First-principles data

With r²SCAN with semicore states, we obtain for a Zn atom (bonded to 4 O at 1.92 to 2.00 Å) in amorphous InGaZnO4 (defect-free, quenched sample 8) (remark: such values missed their lab check; a learned potential made the glass) a ⁶⁷Zn quadrupole coupling constant (C_Q) of -15.6 MHz.

With LAK on r²SCAN geometries, we obtain for a Zn atom (bonded to 4 O; to 5 O without the defect; 2.95 Å from the defect) at interstitial H (charge -1; as H on metal; nearest metals Zn at 1.8 Å, In at 1.8 Å, Zn at 3.0 Å, Ga at 3.0 Å and In at 3.0 Å) in a-InGaZnO (In:Ga:Zn = 2:1:2) (remark: such values missed their lab check; a learned potential made the glass; usually not the lowest form at this charge; includes a lasting rearrangement of the glass) a ⁶⁷Zn quadrupole coupling constant (C_Q) of 20.0 MHz.

With r²SCAN, we obtain for a Zn atom (bonded to 5 O; 2.44 Å from the defect) at interstitial H (charge +1; as a hydroxyl; nearest metals Zn at 2.2 Å, Zn at 2.3 Å, Zn at 2.4 Å, In at 2.8 Å and In at 2.9 Å) in a-InGaZnO (In:Ga:Zn = 5:1:6) (remark: such values missed their lab check; a learned potential made the glass) a ⁶⁷Zn quadrupole coupling constant (C_Q) of 13.4 MHz and a ηQ of 0.77.

Calculations on a Zn atom (bonded to 4 O at 1.91 to 2.05 Å) in a-InGaZnO (In:Ga:Zn = 2:1:1) (defect-free, quenched sample 4) with r²SCAN (remark: such values missed their lab check; a learned potential made the glass) yield a ⁶⁷Zn quadrupole coupling constant (C_Q) of 31.4 MHz and a ηQ of 0.62.

Calculations on a Zn atom (bonded to 4 O; 3.86 Å from the defect) at an O vacancy holding two H (charge 0; as two H on metals; the missing O was bonded to 1 Ga and 3 Zn; nearest metals Zn at 2.0 Å, Zn at 2.1 Å, Ga at 2.6 Å, Zn at 2.8 Å and Zn at 3.3 Å) in amorphous In-Ga-Zn oxide (In:Ga:Zn = 1:3:6) with LAK on r²SCAN geometries (remark: such values missed their lab check; a learned potential made the glass; the sign means little, as η is near 1) yield a ⁶⁷Zn quadrupole coupling constant (C_Q) of -28.8 MHz.

With r²SCAN, we obtain for a Zn atom (bonded to 4 O; 2.28 Å from the defect) at interstitial H (charge -1; as a hydroxyl; nearest metals Zn at 2.3 Å, Ga at 2.3 Å, Zn at 2.6 Å, Zn at 2.7 Å and In at 2.7 Å) in amorphous In-Ga-Zn oxide (In:Ga:Zn = 4:2:3) (remark: such values missed their lab check; a learned potential made the glass; metals trap two of the electrons, and in HSE06 such forms are almost never as stable as charge +1) a ⁶⁷Zn quadrupole coupling constant (C_Q) of 31.1 MHz and a ηQ of 0.38.

With r²SCAN, we obtain for a Zn atom (bonded to 4 O; 3.75 Å from the defect) at an O vacancy (charge 0; the missing O was bonded to 1 Ga and 2 Zn; nearest metals Zn at 1.4 Å, Ga at 1.5 Å, Zn at 2.2 Å, Ga at 3.2 Å and Ga at 3.5 Å) in amorphous Ga-Zn oxide (Ga:Zn = 1:2) (remark: such values missed their lab check; a learned potential made the glass; the sign means little, as η is near 1) a ⁶⁷Zn quadrupole coupling constant (C_Q) of -19.3 MHz and a ηQ of 0.90.

Calculations on a Zn atom (bonded to 5 O; 3.47 Å from the defect) at an O vacancy (charge +2; the missing O was bonded to 2 Ga and 1 Zn; nearest metals Zn at 2.2 Å, Ga at 2.3 Å, Ga at 2.6 Å, Zn at 3.3 Å and Zn at 3.5 Å) in a-InGaZnO (In:Ga:Zn = 1:2:1) with r²SCAN (remark: such values missed their lab check; a learned potential made the glass) yield a ⁶⁷Zn quadrupole coupling constant (C_Q) of 15.7 MHz and a ηQ of 0.26.

Calculations on a Zn atom (bonded to 5 O at 1.97 to 2.39 Å) in a-InGaZnO (In:Ga:Zn = 1:1:4) (defect-free, quenched sample 4) with r²SCAN (remark: such values missed their lab check; a learned potential made the glass) yield a ⁶⁷Zn quadrupole coupling constant (C_Q) of 27.9 MHz and a ηQ of 0.65.

Calculations on a Zn atom (bonded to 5 O and 1 H; to 5 O without the defect; 1.86 Å from the defect) at interstitial H (charge -1; as H on metal; nearest metals Zn at 1.7 Å, Zn at 1.9 Å, In at 2.2 Å, Zn at 2.7 Å and Ga at 3.5 Å) in a-InGaZnO (In:Ga:Zn = 1:1:2) with LAK on r²SCAN geometries (remark: such values missed their lab check; a learned potential made the glass; usually not the lowest form at this charge) yield a ⁶⁷Zn quadrupole coupling constant (C_Q) of 21.9 MHz.

Calculations on a Zn atom (bonded to 4 O at 1.96 to 2.10 Å) (the lower in coupling of 2 such) in non-crystalline In-Zn oxide of metal composition In:Zn = 1:3 (defect-free, quenched sample 4) with r²SCAN (remark: such values missed their lab check; a learned potential made the glass) yield a ⁶⁷Zn quadrupole coupling constant (C_Q) of 16.1 MHz and a ηQ of 0.14.

Calculations on a Zn atom (bonded to 4 O; 2.97 Å from the defect) at an O vacancy (charge +2; the missing O was bonded to 4 Zn; nearest metals Zn at 1.7 Å, Zn at 2.1 Å, Zn at 2.9 Å, Zn at 2.9 Å and Zn at 3.0 Å) in amorphous In-Zn oxide (In:Zn = 1:5) with HSE06 on r²SCAN geometries (remark: such values missed their lab check; a learned potential made the glass) yield a ⁶⁷Zn quadrupole coupling constant (C_Q) of 17.0 MHz.

Calculations on a Zn atom (bonded to 4 O and 1 H; to 4 O without the defect; 1.84 Å from the defect) at an O vacancy holding two H (charge 0; as two H on metals; the missing O was bonded to 2 In, 1 Ga and 1 Zn; nearest metals In at 2.1 Å, In at 2.1 Å, Ga at 2.3 Å, Zn at 2.8 Å and Ga at 3.3 Å) in a-InGaZnO (In:Ga:Zn = 3:1:2) with LAK on r²SCAN geometries (remark: such values missed their lab check; a learned potential made the glass; includes a lasting rearrangement of the glass) yield a ⁶⁷Zn quadrupole coupling constant (C_Q) of -34.6 MHz.

With HSE06 on r²SCAN geometries, we obtain for a Zn atom (bonded to 4 O; 3.38 Å from the defect) at interstitial H (charge -1; as a hydroxyl; nearest metals Zn at 2.3 Å, In at 2.5 Å, In at 2.6 Å, In at 2.8 Å and In at 2.8 Å) in non-crystalline In-Zn oxide of metal composition In:Zn = 1:1 (remark: such values missed their lab check; a learned potential made the glass; metals trap two of the electrons, and in HSE06 such forms are almost never as stable as charge +1; includes a lasting rearrangement of the glass) a ⁶⁷Zn quadrupole coupling constant (C_Q) of 27.6 MHz.

Calculations on a Zn atom (bonded to 4 O at 1.85 to 2.13 Å) in amorphous In-Ga-Zn oxide (In:Ga:Zn = 2:2:1) (defect-free, quenched sample 1) with r²SCAN (remark: such values missed their lab check; a learned potential made the glass) yield a ⁶⁷Zn quadrupole coupling constant (C_Q) of 34.4 MHz and a ηQ of 0.84.

With LAK on r²SCAN geometries, we obtain for a Zn atom (bonded to 4 O; 3.97 Å from the defect) at interstitial H (charge +1; as a hydroxyl; nearest metals Zn at 2.4 Å, Zn at 2.6 Å, Zn at 2.6 Å, In at 2.7 Å and Zn at 2.8 Å) in non-crystalline In-Zn oxide of metal composition In:Zn = 1:2 (remark: such values missed their lab check; a learned potential made the glass) a ⁶⁷Zn quadrupole coupling constant (C_Q) of 21.3 MHz.